First-principles data

At the r²SCAN+rVV10 on rescaled rev-vdW-DF2 geometries level, one zinc atom incorporated on the nickel sublattice of NiSi at 5.0 Å below the Ni/Si-terminated (010) face (axes b < a < c) (remark: the same calculation in rev-vdW-DF2 missed its lab check on pure metals) shows a substitution energy ΔE_sub (Zn source: solid Zn, Ni sink: bulk ferromagnetic Ni) of 2.13 eV.
According to HSE, Li at the Ga position (LiGa) in beta-Ga2O3 in C2/m (tetrahedral Ga site, charge -2) has a Li self-force constant along the softest principal axis of 4.8 eV/Å², an intermediate principal value of the onsite force-constant tensor Φii of the lithium atom of 5.7 eV/Å² and a largest eigenvalue of the on-site force-constant matrix of Li of 7.7 eV/Å².
At the r²SCAN-D4/SMD//B3LYP-D4 with no outer waters level, the aqueous conversion of [Pb(C4H4O6)(H2O)] (distorted seesaw, singlet, ligand bound by 1 alcohol OH and 2 carboxyl O, protonated at alcohol O and coordinated alcohol O) to [Pb(C4H4O6)(H2O)2] (square pyramidal, singlet, ligand bound by 1 alcohol OH and 2 carboxyl O, protonated at alcohol O and coordinated alcohol O) (balanced by liquid water; ligand, in any protonation state: L-tartrate) (remark: not checked against measurements) shows a standard Gibbs energy difference (products − reactants) at 25 °C of 10.1 kJ mol⁻¹.
At the rev-vdW-DF2//r²SCAN+rVV10 level, the reaction HfCp2Me2 → Hf(C5H5)2Me* + Me* (HfCp2Me2 = bis(cyclopentadienyl)dimethylhafnium) at a full inhibitor layer of butanal (bound by butanal → C4H7O* + ½ H2; 4.0 per nm²) on W (110), bare (1.48 nm² cell) (remark: not checked against measurements; other bonds change too; the inhibitors move aside, over an unknown barrier; the top may be a constrained point on the way into the layer) shows a transition-state energy relative to the separated reactants of -0.14 eV and a transition-state destabilization by the inhibitor (positive if raised), inhibited minus uninhibited surface at their respective best sites of 1.74 eV.
According to r²SCAN-D4//ωB97X-D3(BJ), the gas-phase silylation Pt(CH3)3Cp + SiH4 → Pt(SiH3)(CH3)3 + CpH (remark: not checked against measurements) has a 298 K activation enthalpy for the singlet channel measured from the separated-reactant asymptote of 107.8 kJ mol⁻¹.
According to GGA-PBEsol, substitutional Zn (ZnRu) in hcp Ru in P63/mmc (remark: this method missed its lab check) has a ΔEf at a hydrostatic volume change ΔV/V0 = -1.5% of 4 meV, a ΔEf at a hydrostatic volume change ΔV/V0 = +1.5% of -11 meV, a formation energy shift under -2% in-plane biaxial strain on (001) of -63 meV, a formation energy shift under +2% in-plane biaxial strain on (001) of 3 meV, a change in defect formation energy at -1% strain under uniaxial stress along [100] of -12 meV and a change in defect formation energy at +1% strain under uniaxial stress along [100] of 2 meV.
At the DD-r²SCAN + one-dimensional multiphonon theory with HSE06 coupling level, Sn on Si's site in beta-Si3N4 in P63/m (net spin 0 μB at charge 0 and 1 μB at charge -1) (remark: one charge is never the lowest (negative U); near or past the s-wave limit, so it only shows fast capture; such values missed their lab check badly, and real capture can be far faster) shows an electron capture cross section by direct multiphonon emission at 300 K for the defect in charge state 0 of 8.8e-14 cm².
At the PBEsol on rescaled r²SCAN geometries level, interstitial I in Rh in Fm-3m (another low site, I takes a site of Rh and pushes that atom out, I next to 9 Rh, host Rh displaced off the lattice sites, 0.56 Å from the nearest ideal Rh site) (remark: not checked against measurements; the small cell strains the interstitial, raising its energy) shows a ZPE-uncorrected site energy measured from the r2SCAN-preferred iodine site (6-fold coordinated by rhodium) of 0.10 eV.